Computed values

crystal; symmetry; functional; mean atomic volume [Å³/atom]
orthorhombic NbSi; Cmcm; PBEsol; 15
orthorhombic Cs2CuVS4; Fddd; r²SCAN+rVV10; 29